DFT results

| Crystal | Case | Method | Remark | Energy of the heaped or upright form less the flat-lying form [eV] |
|---|---|---|---|---|
| 3-atom Mo cluster on the TiN(111) surface terminated with a monolayer of NH substituting for the next N layer | non-reacted adsorption configuration | r2SCAN+rVV10 | this method missed its lab check; rests on an intact structure that is metastable against reacting with the surface; an idealized termination | -0.95 |
| W2 adsorbed on CH3-terminated α-cristobalite SiO2(101) (4.9 Si-CH3/nm²) | non-reacted adsorption configuration | GGA-PBEsol | the same calculation in r2SCAN+rVV10 missed its lab check | -0.21 |
| W2 adsorbed on the fluorinated α-Al2O3(0001) surface with 15.3 bridging F atoms per nm² | non-reacted adsorption configuration | GGA-PBEsol | the same calculation in r2SCAN+rVV10 missed its lab check; the flat form isn't level | 0.00 |
| Mo_3 on bare Si(100)-p(2×2) featuring buckled surface dimers, no passivation | non-reacted adsorption configuration | rev-vdW-DF2 | the same calculation in r2SCAN+rVV10 missed its lab check; an atom lies within the surface; may include a change of the surface itself; rests on an intact structure that is metastable against reacting with the surface; the flat form isn't level | -0.31 |
| a 2-atom Mo cluster on monolayer MoS2 | unreacted with the surface | r2SCAN+rVV10 | this method missed its lab check; rests on an intact structure that is metastable against reacting with the surface | 0.22 |